Formula & Symmetry & Case & Method & Remark & Result \\
\hline
monoclinic Ga$_{2}$In$_{2}$SSe$_{3}$ & Pm, no. 6 & - & HSE06+D3(BJ) & - & mean atomic volume 25.0 Å3/atom \\
orthorhombic In$_{6}$Rh$_{5}$ & Immm, no. 71 & (001)-oriented surface, 13.6 Å thin film & HSE06 hybrid DFT & - & WF 4.46 eV \\
monoclinic BiIn$_{4}$ & C2/m, no. 12 & (010)-oriented surface, 7.0 Å thin film & rMS-RPBEl & - & DOS within ~0.2 eV of E$_{F}$ 0.450 states/eV per atom \\
tetragonal AsHf$_{2}$SiTe$_{2}$ & P-4m2, no. 115 & 2D sheet, 2L & r2SCAN+D3(BJ) & - & WF 4.50 eV \\
BaSr2CrF8 & P-1 & (110) surface, 7.1 Å film & r2SCAN+rVV10 & - & ionization potential 4.69 eV \\
orthorhombic Hg$_{4}$Se$_{3}$Te & Pmn2$_{1}$, no. 31 & neutral $\mathrm{Se_{Te}}$, 32-atom cell, μ$_{i}$ = μ$_{i}$(pure element) & DFT (PBEsol) & - & E$_{f}$ -0.13 eV \\
ZrSnS4 & Pmc21 & - & PET-OMAD-S+D3(BJ) (machine-learned potential) & - & E$_{f}$ -1.08 eV per atom \\
tetragonal As$_{2}$Ga$_{4}$PSb & P-4m2, no. 115 & - & r2SCAN meta-GGA & - & cell parameter a 4.059 Å; cell parameter along the c axis 11.45 Å \\
hexagonal AgBa$_{2}$LiP$_{2}$ & P-6m2, no. 187 & - & HSE06 hybrid DFT & - & cell parameter a 4.503 Å; cell parameter along the c axis 8.809 Å; density 4.845 g/cc; mean NN distance 2.865 Å; shortest interatomic distance 2.600 Å \\
tetragonal InPd$_{2}$Yb$_{2}$ & P4/mbm, no. 127 & - & r2SCAN meta-GGA & doubtful: the average over energy may be far from the value at the Fermi level itself, and can even change the other way & DOS within ~0.4 eV of E$_{F}$ 4.769 states/eV per atom \\
orthorhombic GeNi$_{3}$PdRu$_{2}$Si$_{2}$ & Amm2, no. 38 & - & OFR2 & - & mean atomic volume 12.3 Å3/atom \\
trigonal C$_{2}$MoTa$_{2}$V & P3m1, no. 156 & $\mathrm{W_{V}}$, 1 of 4 replaced & r2SCAN+rVV10 & doubtful: it includes the strain energy of another functional's geometry & ΔE$_{sub}$ 0.61 eV \\